{"compound": "Ta4MoRuC2N4", "space_group": "Cm", "method": "LAK", "remark": "doubtful: it includes the strain energy of another functional's geometry", "E_form [eV per atom]": -0.51}
{"compound": "TeSO4", "space_group": "Ima2", "method": "r2SCAN", "E_form [eV per atom]": -1.12}
{"compound": "PtPdNi2Si4", "space_group": "Pm", "method": "LDA", "remark": "doubtful: it includes the strain energy of another functional's geometry", "E_form [eV per atom]": -0.62}
{"compound": "Zn3SeTe2", "space_group": "P63mc", "method": "HSE06", "E_form [eV per atom]": -0.67}
{"compound": "IrSnS4", "space_group": "C2/m", "system": "two-dimensional structure, number of layers: 1", "method": "HSE06+D3(BJ)", "remark": "doubtful: it includes the strain energy of another functional's geometry", "E_form [eV per atom]": -0.34}
{"compound": "Fe2Pt2Ni3", "space_group": "C2/m", "method": "PBEsol", "E_form [eV per atom]": -0.12}
{"compound": "Zn2SeTe", "space_group": "I-42d", "method": "PET-OMat-S (machine-learned potential)", "E_form [eV per atom]": -0.58}
{"compound": "cubic Y2O3", "space_group": "Ia-3", "method": "r2SCAN+D3(BJ)", "E_form [eV per atom]": -3.94, "experiment": "formation enthalpy -455.4 kcal/mol, or -3.95 eV/atom (cubic, 298 K)"}